Computed values

compound & space group & theory & calculated E_gap [eV] \\
\hline
monoclinic Ge5 N8 Si1 & Pm & HSE06@PBE & 4.03 \\